First-principles data

Li$_3$AsF$_6$ [C2/m]; r2SCAN; theoretical E$_{gap}$: 5.77 eV
HfUN$_2$ [P4$_2$/mmc]; r2SCAN; theoretical E$_{gap}$: 0.00 eV
AgLuTe$_2$ [P$\bar{3}$m1]; HSE06; theoretical E$_{gap}$: 1.29 eV
CdBa$_2$S$_3$ [Pnma]; r²SCANh; theoretical E$_{gap}$: 3.21 eV
Hf$_5$Tl$_2$Se$_8$Br$_6$ [P$\bar{3}$]; HSE06; theoretical E$_{gap}$: 1.25 eV
GaRuNiSc$_6$ [Immm]; r2SCAN; theoretical E$_{gap}$: 0.00 eV
TiMgLu$_2$O$_6$ [C2/m]; HSE06; theoretical E$_{gap}$: 2.93 eV
Ba$_3$Sn$_2$O$_9$H$_4$ [C2]; r²SCAN+rVV10; theoretical E$_{gap}$: 2.74 eV
BeSiP$_2$ [P$\bar{4}$m2]; HSE06; theoretical E$_{gap}$: 1.68 eV
HgK$_4$O$_3$ [C2/m]; DD-r²SCANH with spin-orbit coupling; theoretical E$_{gap}$: 3.79 eV
SnTiS$_3$ [Pnma], start: r²SCAN; GW (G0W0 from r²SCAN); theoretical E$_{gap}$: 0.95 eV
OsLa$_2$KO$_6$ [P2$_1$/c]; r2SCAN; theoretical E$_{gap}$: 1.56 eV
BeB$_4$ [Pnnm]; PBE; theoretical E$_{gap}$: 0.00 eV
Nb3TeBr4Cl3 [P3m1]; HSE06; theoretical E$_{gap}$: 1.59 eV
Au$_3$Ac$_3$Sb$_4$ [I$\bar{4}$3d]; HSE06; theoretical E$_{gap}$: 0.97 eV
NaAs [P2$_1$2$_1$2$_1$]; r²SCAN+rVV10; theoretical E$_{gap}$: 0.86 eV
AlHTe [Pnnm]; HSE06; theoretical E$_{gap}$: 3.74 eV
Y$_2$Ca$_2$Te$_5$ [R$\bar{3}$m]; DD-RSH-CAM with spin-orbit coupling; theoretical E$_{gap}$: 1.80 eV
chalcopyrite-type ZnGeP$_2$; HSE06; theoretical E$_{gap}$: 1.87 eV; vs expt.: band gap = 2.2 eV (chalcopyrite, 298 K)
KB$_2$H$_7$ [Imm2]; DD-r²SCANH; theoretical E$_{gap}$: 9.92 eV
Ga$_3$Fe$_2$S$_7$ [P1]; HSE06; theoretical E$_{gap}$: 1.95 eV
BeNaSb [P6$_3$/mmc]; HSE06; theoretical E$_{gap}$: 1.48 eV
ScTeBr [Pmmn]; HSE06; theoretical E$_{gap}$: 1.29 eV
Ca$_3$Sr$_5$Si$_4$ [Pm]; r2SCAN; theoretical E$_{gap}$: 0.67 eV
AlNiScSi [Cmc2$_1$]; PBE; theoretical E$_{gap}$: 0.00 eV
Bi$_4$Ac$_5$KS$_2$ [P$\bar{3}$m1]; HSE06; theoretical E$_{gap}$: 0.29 eV
MnFe3Co2 [P-3m1]; r2SCAN; theoretical E$_{gap}$: 0.00 eV
MgAgAs-type SnAuLu; r2SCAN; theoretical E$_{gap}$: 0.00 eV
K3Na2Se4I [R-3m]; DD-r²SCANH with spin-orbit coupling; theoretical E$_{gap}$: 2.98 eV
RbBiO3 [Cmcm]; HSE06; theoretical E$_{gap}$: 1.98 eV
PtIrZrH$_7$ [C2/m]; r2SCAN; theoretical E$_{gap}$: 0.00 eV
NbO$_2$Cl [P2$_1$/m]; r²SCAN+rVV10; theoretical E$_{gap}$: 2.97 eV